formula  symmetry  theory  remark  mixing enthalpy with respect to Pbcm PbO and Pbcm SrO [meV atom⁻¹]
Pb$_{3}$SrO$_{4}$  Pm  DFT (LDA)  doubtful: it includes the strain energy of another functional's geometry  16.54